First-principles data

compound; symmetry; system; method; result
lead zirconate titanate 50/50 (Pb2ZrTiO6); No. 99; -; DFT-r2SCAN; "static permittivity behind the polarons 114.3; mean energy of the longitudinal polar phonons 54 meV"
CuAu-type InGaAs2; -; -; r2SCAN+rVV10; formation energy -0.38 eV/atom
BaBi2O4 (barium bismuth oxide); No. 12; -; r2SCAN+rVV10; "shear modulus 19 GPa; Young's modulus 46 GPa"
Nb2PdTe6 (niobium palladium telluride); No. 12; (20-1) surface plane; r2SCAN+rVV10; work function 4.84 eV